Computed values

TASK predicts that a neutral carbon monovacancy (V_C) (next to 3 Hf and 3 Nb) in Hf₂NbC₃ [P3̄m1] (24-atom cell) has a D(E) averaged from about 0.4 eV below to about 0.4 eV above EF of 0.224 states/eV per atom.
GGA-PBEsol predicts that a neutral calcium monovacancy (v_Ca) in CaVB₄ [P6/mmm] (24-atom cell, from the pure elements) has a formation energy of 1.47 eV.
r²SCAN predicts that the (0 1 0) surface plane of Hf₅C₄N [Immm] (4.6 Å film) has a D(E) averaged from about 0.2 eV below to about 0.2 eV above EF of 0.232 states/eV per atom.
GGA-PBEsol predicts that the (1 1 0) surface plane of cubic double perovskite Ba₂HoTaO₆ (11.9 Å film) (remark: doubtful: the run may have ended in a false, metastable or unconverged electronic or spin state) has an E_vac − E_VBM of 4.25 eV.
MACE-MPA-0 (machine-learned potential) gives the (101) surface of La2Ni2O5 [P42/m] (8.3 Å film) a surface formation energy of 0.81 J/m2.
TM gives cadmium at the zinc position (Cd_Zn) in Cs₂ZnPo₂ [C2/c] (1 in 6) a theoretical max. energy gap near EF of 1.489 eV and a theoretical gap between the highest occupied and lowest unoccupied levels of 1.489 eV.
MACE-MPA-0 (machine-learned potential) gives Ti₂WRu [P4/mmm] an elastic modulus C44 of 67.10 GPa, an isotropic Poisson ratio (VRH) of 0.315, a longitudinal wave velocity of the polycrystalline aggregate of 5.207 km s⁻¹, a speed of sound (shear waves, polycrystal) of 2.707 km s⁻¹ and a ΘD (elastic) of 363.7 K.
HSE06 gives a neutral silver monovacancy (V_Ag) in AgCuPS₄ [I4̄] (35-atom cell) a D(E) averaged from about 0.4 eV below to about 0.4 eV above EF of 0.480 states/eV per atom.